Q: What does PBEsol give for the band of the Si-O stretch of OH bonded to Si (mixed with the bend of OH bonded to Si; motion of the slab's own bonds; 5 modes per cell) at the reacting site before the step O-H* + Hf(OMe)4 → O-Hf(OMe)3* + MeOH on (101)-oriented alpha-cristobalite SiO2 with 4.9 Q3 Si-OH surface sites per nm² (slab model with a cell area of 1.6 nm²) (remark: not checked against measurements; rough, from few k-points)?
A: The total in-plane IR intensity per cell (both components added) is 710 km/mol.

Task: estimate the rev-vdW-DF2 result for the band of the C-H stretch of CH2 bonded to C and N (the higher in wavenumber of 2 such; one mode per cell) at the reacting site after the step Si-H* + Hf(NEtMe)4 → Si-NEtMe* + HfH(NEtMe)3 on dimerized Si(100) slab (2×1 reconstruction, one terminal H per dimer atom) (slab model with a cell area of 1.2 nm²) (remark: not checked against measurements; the product may have lower forms).
Answer: absolute IR intensity A per cell (E-field perpendicular to the surface) 5.7 km/mol